First-principles data

MgSnTe2 (R-3m)
functional: OFR2
electronic DOS in a window of about ±0.2 eV centered on the Fermi energy: 0.018 states/eV per atom

Ba2Ir2Zn (R-3m)
functional: PBEsol
electronic DOS in a window of about ±0.2 eV centered on the Fermi energy: 0.713 states/eV per atom
elastic stiffness constant C11: 132.0 GPa
elastic stiffness constant C12: 50.40 GPa
elastic stiffness constant C13: 3.12 GPa
elastic stiffness constant C33: 29.99 GPa
elastic stiffness constant C44: -2.05 GPa

rhombohedral perovskite LaCuO3, +2.4% uniaxial strain along [0001], other dimensions held
functional: r2SCAN+SOC
electronic DOS in a window of about ±0.2 eV centered on the Fermi energy: 0.265 states/eV per atom
elastic strain energy: 5.848 meV/atom
longitudinal stress in uniaxial tension (+) or compression (−): 6.617 GPa

Ta2NbC2Si (I4mm), on the lattice of Ta2VC2Si
functional: rev-vdW-DF2
electronic DOS in a window of about ±0.2 eV centered on the Fermi energy: 0.239 states/eV per atom